First-principles data

[TPSS] Sr2AsBr (R-3m, no. 166): theoretical band gap E_g = 1.49 eV
[optB88-vdW] YPd5Sb (P4/mmm, no. 123): density of states within about 0.2 eV of the Fermi energy = 0.246 states/eV per atom
[r2SCAN] Ce4Mn4Si3Ge (I4mm, no. 107): density of states within about 0.4 eV of the Fermi energy = 1.708 states/eV per atom, arithmetic mean of the Voigt and Reuss shear moduli = 29.54 GPa, isotropic Young's modulus in the Voigt–Reuss–Hill (VRH) scheme = 79.49 GPa, ω_max(Γ) of the simulation cell = 361.1 1/cm, mixing enthalpy with respect to P4/nmm CeMnSi and P4/nmm CeMnGe = 0.906 meV atom⁻¹, isotropic Poisson ratio (VRH) = 0.345
[r2SCAN-L] ZrMo2SiC4 (P3m1, no. 156), -1% biaxial strain in the (10-10) plane: theoretical band gap E_g = 0.00 eV
[HSE06] Ta2Mn2IrRh3 (Fmmm) (remark: doubtful: it relaxed to a cell whose proportions differ from the given one's by over 8%): theoretical band gap E_g = 0.00 eV
[r2SCAN] Sr3N2 (C2/m): V/N = 21.3 Å^3/atom
[HSE06] MnPtO3 (R-3, no. 148): V/N = 11.4 Å^3/atom
[optB86b-vdW] Hg4BeS4Te (Imm2, no. 44) (remark: doubtful: it includes the strain energy of another functional's geometry): formation energy from the elements = -0.27 eV atom⁻¹
[PBEsol] Y2TeS (R3m, no. 160): V/N = 24.0 Å^3/atom
[r2SCAN] HgGa2Se2Te2 (C2, no. 5): lowest optical-branch frequency at the BZ center (negative for an imaginary mode) = 38.19 1/cm
[r2SCAN] Rb2AuCuSe2 (C2/m, no. 12), -1% uniaxial strain along [100]: V/N = 34.2 Å^3/atom
[HSE06] In3Ga3NPSb4 (Pmm2, no. 25): density of states within about 0.4 eV of the Fermi energy = 0.085 states/eV per atom
[PET-OMat-S (machine-learned potential)] Y6AsPS4 (C2/m): incompressibility = 86 GPa
[r2SCAN+SOC] YCu3B2 (P6/mmm, no. 191): formation energy from the elements = 0.01 eV atom⁻¹
[AM05] WMo (P2_1/m, no. 11): formation energy from the elements = 0.00 eV atom⁻¹
[r2SCAN] Sc2Co3Ga (R-3m, no. 166), +0.5% uniaxial strain along [1-100]: theoretical band gap E_g = 0.00 eV